HSE06 ΔSCF on r2SCAN+rVV10 geometries gives an F atom (bonded to Ti; accepting an H bond from O; one of 4 alike) of intact adsorbed TiF4 on (101) surface of α-cristobalite SiO2 with a single-silanol density of 4.9 nm⁻² (coverage 0.61 per nm²) (remark: its lab check passed, but had no case like this) a F 1s binding energy (referenced to the vacuum level of the adsorbate-free surface, calibrated to one measured line) of 690.92 eV.

r2SCAN+rVV10//rev-vdW-DF2 gives adsorbed Ti(CH3)Cl on N/Ti-terminated TiN(100) (remark: the same calculation in rev-vdW-DF2 missed its lab check) an energy of formation from Ti(s), CH4(g), HCl(g) and H2(g) of -1.72 eV.

B2GP-PLYP-D3(BJ)//ωB97X-D3(BJ) gives gaseous Mo(CF3)Cl5 (name: pentachloro(trifluoromethyl)molybdenum) (remark: not checked against measurements) a vertical ionisation energy (VIE) of 10.30 eV, a first adiabatic ionization energy (cation relaxes to a rearranged structure) of 7.38 eV, an EA_vert of 3.90 eV, an adiabatic electron affinity of 4.26 eV and a negative-ion vertical detachment energy of 4.32 eV.

ωB97X-D3(BJ) predicts that the reactant complex of the gas-phase reaction Hf(CH3O)3Cp + Si(OH)2(OSiH3)2 → Hf(OSi(OH)(OSiH3)2)(CH3O)2Cp + CH3OH (singlet; second reactant: a molecular model of a geminal silanol; surface modeled: silica) has a length of the Hf–O bond that is cleaved in the reaction of 2.00 Å, a Mayer bond index of the Hf-O bond that the reaction cleaves of 0.85, a length of the H–O bond that is cleaved in the reaction of 0.98 Å, a Mayer bond index of the H-O bond that the reaction cleaves of 0.86, a Hf-O bond distance (bond that forms during the reaction) of 3.54 Å and a Mayer bond order of the Hf–O bond formed in the reaction of 0.06.

ωB97X-D3(BJ) predicts that gaseous Y(EtCp) (name: (ethylcyclopentadienyl)yttrium) (remark: a ground state's spin is unsure) has an Y Hirshfeld charge of 0.13 e and a Hirshfeld charge of the ethylcyclopentadienyl group of -0.13 e.

rev-vdW-DF2 on r2SCAN+rVV10 geometries gives one Bi atom on suspended single-layer 1T-ZrS2 with a closest-spaced pair of V_S, one per face (remark: not checked against measurements; may not be converged; the empty opening is metastable; leaving the opening costs more) a penetration barrier through the sheet from the landing site of 1.65 eV.

harmonic transition-state theory on RPBE//rev-vdW-DF2 predicts that the reaction cyclo[CCCHCHCH]* → CHCHCHCC* on Si-terminated NbSi2(10-12) (remark: the surface itself rearranges) has a log10(kf/s⁻¹) at 200 °C of -3.2, a log10(kf/s⁻¹) at 300 °C of -0.2 and a log10(kf/s⁻¹) at 400 °C of 1.9.

detailed balance with unit sticking on r2SCAN+rVV10//rev-vdW-DF2 predicts that the Si-terminated C49-TiSi2(021) slab (cell edges a < c < b) with adsorbed C6H6 (remark: the same calculation in rev-vdW-DF2 missed its lab check on binding energies) has a log10 k_des (s⁻¹) at 200 °C of 10.4, a log10 k_des (s⁻¹) at 300 °C of 11.1 and a log10 k_des (s⁻¹) at 400 °C of 11.6.

ωB97M(2)//PBE0-D3(BJ) predicts that the gas-phase reaction PCl2(NH2) → PCl2 + NH2 (remark: not checked against measurements) has a BDE at 298 K of 345.5 kJ mol⁻¹.

scalar-relativistic PBE0 predicts that the Co–Cd pair (neutral atoms, isolated) (lowest electronic state found, relative to the separate atoms) (remark: not checked against measurements) has an interaction energy at a separation of 2.2 Å of 0.282 eV and an interaction energy at a separation of 2.4 Å of -0.183 eV.

r2SCAN+rVV10//rev-vdW-DF2 gives CH3OH(ads) → CH3O(ads) + H(ads) on the Ir(111) surface (remark: the same calculation in rev-vdW-DF2 missed its lab check) a reaction barrier measured from the adsorbed reactant of 0.77 eV and a transition-state energy referenced to the vapor-phase reactant of -0.13 eV.

r2SCAN+rVV10 predicts that an isolated slab with 5 metal-atom layers built from bulk P21/c HfO2 in the (111) orientation (with 1 H2O taken up on each face per 49 Å² cell) (remark: not checked against measurements) has an E_form from bulk monoclinic P21/c and free molecular H2O at 0 K of 335.1 meV per cation.

r2SCAN+rVV10 predicts that NaCl-type Al0.83Sc0.17N with Gd substituting 16.7% of the cations (stress-free, one quasi-random Al32Sc8Gd8N48 cell) has an effective coordination number around N of 5.1 and an average bond length of N of 2.104 Å.

DFT-r2SCAN gives interstitial H near the interface of amorphous HfO2 on amorphous InGaZnO4 (3.3 Å into the amorphous HfO2 from interface 2, bonded to 1 O at charge +1, bonded to 1 Hf + 1 In at charge -1, Fermi level at the VBM of amorphous InGaZnO4, against H2 molecules) (remark: one site in one model; its depth differs with its charge; not checked against measurements) an E_form(q = -1) of 3.34 eV.

r2SCAN+rVV10//rev-vdW-DF2 predicts that CH3CH2OH(ads) → CH3CHOH(ads) + H(ads) on the W(110) surface (remark: not checked against measurements) has a reaction energy for separately adsorbed reactants and products of -0.70 eV.

ωB97M-V//r2SCAN+rVV10 predicts that NH3 adsorbed on CH3-terminated Si(111), with one CH3 on each top Si atom (coverage 0.87 per nm², intact) (remark: not checked against measurements) has an energy of adsorption, negative when adsorption is favorable of -0.14 eV.

LC-ωPBE-D3(BJ)/SMD//B3LYP-D4 predicts that the aqueous reaction H3PO4 + H4O6Si2 (SMILES O[Si]1(O)O[Si](O)(O)O1) → Si(OH)2(OSi(OH)3)(OP(O)(OH)2) (undissociated molecules at 1 mol/L in pure water, no explicit solvent) (remark: checked against only a few measurements) has a ΔG of reaction (25 °C) of -82.9 kJ mol⁻¹.

r2SCAN+rVV10 gives polar o-Hf0.5Zr0.5O2 with 6.25% of the cations replaced by Si ((111) film at 0% biaxial strain, one quasi-random Hf15Zr15Si2O64 cell) a density ρ of 7.957 g/cm^3 and an effective IR-active phonon frequency of 294 cm⁻¹.

transition-state theory on RPBE//r2SCAN+rVV10 predicts that the ligand transfer O* + CF4 → O-CF3* + F*, which hands F to a top Al atom (originally bonded to 3 O) on pristine α-Al2O3(0001) (1.37 nm² cell) (remark: not checked against measurements) has a log10 of the rate in s⁻¹ at which a free site reacts over the barrier with the gas at 1 Torr, 150 °C of -20.8, a log10 of the rate in s⁻¹ at which a free site reacts over the barrier with the gas at 1 Torr, 250 °C of -16.4 and a log10 of the rate in s⁻¹ at which a free site reacts over the barrier with the gas at 1 Torr, 350 °C of -13.4.

CCSD(T)//ωB97X-D3(BJ) gives the appearance of H⁺ from gaseous SiHClBr2 under electron impact (co-products: SiClBr2 + 2 e⁻) (remark: not checked against measurements) a thermodynamic threshold (T = 0 K) of 17.42 eV.

scalar-relativistic CCSD(T) gives the N–Ta pair (neutral atoms, isolated) (lowest electronic state found, classical scattering by the repulsive part of the potential, by centre-of-mass energy) (remark: not checked against measurements; less sure, as one determinant describes the pair poorly) a cross section for momentum transfer at an energy of 300 eV of 1.65 Å², a cross section for momentum transfer at an energy of 1000 eV of 0.848 Å² and a cross section for momentum transfer at an energy of 3000 eV of 0.405 Å².

r2SCAN+rVV10//rev-vdW-DF2 gives the elementary step SiHI2* + * → SiHI* + I* on tetragonal MoSi2(112) with Si termination (remark: not checked against measurements) a reaction energy for separately adsorbed reactants and products of -0.57 eV.

r2SCAN-D4//ωB97X-D3(BJ) predicts that gaseous HO2 (name: hydroperoxyl radical) has an AIE of 11.08 eV.

HSE06 on r2SCAN+rVV10 geometries gives La_Hf–V_O pair at the 180° (010) DW in polar o-phase Hf0.5Zr0.5O2 (Pca2_1) (with the tetragonal pattern kept and the polar layers in register, cations ordered in planes that alternate along c, charge +1, defect at (0, 0, 0) and (0.25, -0.25, -0.25) of the non-polar parent's cell, 3-fold O site, one defect per 53 Å² of wall, wall moving with oxygen staying in its cation tetrahedron) (remark: not checked against measurements) an Eb of the pristine domain wall (same wall area) of 0.145 eV.

PBEsol on r2SCAN geometries predicts that Co migration by the vacancy mechanism in TiC (Fm-3m) (on Ti's site, paired with a vacancy of Ti) (remark: not checked against measurements) has an impurity–vacancy binding energy (positive if attractive) of 0.97 eV.

DFT-r2SCAN gives an O atom (of a hydroxyl; neighbours Zn at 2.03 Å (which has 3 O), In at 2.26 Å (5 O), In at 2.27 Å (6 O); H at 0.987 Å; 0.99 Å from the defect) at an O vacancy holding two H (charge +2; as one H on metal and a hydroxyl; the missing O was bonded to 3 In and 1 Zn; nearest metals In at 1.8 Å, Zn at 2.0 Å, In at 2.4 Å, In at 2.6 Å and Ga at 3.5 Å) in amorphous InGaZnO4 (remark: not checked against measurements; a learned potential made the glass; includes a lasting rearrangement of the glass; without the cell's charged background, about 0.2 eV higher per unit of positive charge; with the core hole its sign may differ) an initial-state O 1s binding energy relative to the average for oxygen in the defect-free film of 1.42 eV and an initial-state contribution to the O 1s binding energy shift, referenced to the same atom with no defect present of 1.13 eV.

harmonic transition-state theory on RPBE//rev-vdW-DF2 gives the reaction Si3H8* → SiH3SiH2* + SiH3* on Co/Si-terminated CoSi2(110) (remark: a bond is so stretched that an adsorbate may be little more than its pieces; a lower path, on which other bonds change too, may exist; it probably has a faster way to split; only an estimate, as no saddle converged; a reactant or product has no intact minimum) a lg(k_rev/s⁻¹) at 300 °C, site-normalised, unit coverages of -0.6.

HISS predicts that complex of one oxygen vacancy and 2 fluorine atoms near the a-Al2O3/a-In3GaZn2O8 interface (0.4 Å into the amorphous Al2O3 from interface 1) (remark: one site in one model; a lower structure may be missing; not checked against measurements) has a ΔE of the passivation reaction with F2 molecules as reference, EF = midgap of a-In3GaZn2O8 (ΔE < 0 exothermic) of -4.29 eV and a passivation reaction energy ΔE (reactants 2 HF, product H2, negative if exothermic), EF at amorphous In3GaZn2O8 midgap of 1.79 eV.

DFT-PBEsol gives a 2-atom Re cluster on graphene (lowest form found, unreacted with the surface) (remark: the same calculation in r2SCAN+rVV10 missed its lab check) an island binding energy per atom with respect to well-separated adatoms (> 0 if bound) of 3.26 eV, an adatom detachment energy (one atom, final state an isolated adatom) of 6.53 eV, an E_f/atom, referenced to the bulk metal of 5.43 eV and an energy released per atom on forming the adsorbed cluster from free gas-phase atoms (positive if exothermic) of 3.35 eV.

ωB97X-D3(BJ) predicts that gaseous Ru(CO)(PMe3)⁻ (doublet, anion of: carbonyl(trimethylphosphine)ruthenium) has a distance between the central Ru atom and a coordinating C atom of 1.782 Å, an interatomic distance d(Ru-P) of 2.153 Å and a carbon–ruthenium–phosphorus angle of 93 °.

PBE0-D3(BJ)/SMD//B3LYP-D4 predicts that the oxidation of the Ge–Si bond in the SiGe cluster model GeHF2-SiH3 by H2O2 in aqueous solution (3 further explicit waters, etchant at 1 mol/L, an alternative to the lowest path found, multistep oxidation) (remark: this method missed its lab check; rough, as a constrained structure stands in for a saddle; ωB97M-V's barriers for Ge and SiGe are far above those from measured etch rates) has a Gibbs free energy barrier at 25 °C (largest rise from the reactants or any preceding minimum) of 86.8 kJ mol⁻¹.

transition-state theory on r2SCAN+rVV10 predicts that the etch step (*N)2SiF2 + H2O(g) → (*N)SiF2(OH) + *NH (H2O breaking the Si-N back bond; once the site has reacted with 1 HF) on amorphous Si3N4 with 4.3 F and 4.3 NH per nm² (at a site where one Si atom starts bonded to F at 1.58, F at 1.58, N at 1.73, N at 1.74 Å, 1.16 nm² cell) (remark: this method missed its lab check on barriers; its edge-sharing tetrahedra may be unusually reactive; one patch of a glass that a learned potential made; one site of one small amorphous model; the surface is metastable, as it has a lower form) has a log10 of the rate in s⁻¹ at which a free site reacts over the barrier with the gas at 1 Torr, 25 °C of -13.0, a log10 of the rate in s⁻¹ at which a free site reacts over the barrier with the gas at 1 Torr, 250 °C of -6.6, a log10 of the rate in s⁻¹ at which a free site reacts over the barrier with the gas at 1 Torr, 600 °C of -3.0, a lg(k/s⁻¹) at 25 °C, reactant already adsorbed of -11.3, a lg(k/s⁻¹) at 250 °C, reactant already adsorbed of -1.6 and a lg(k/s⁻¹) at 600 °C, reactant already adsorbed of 3.6.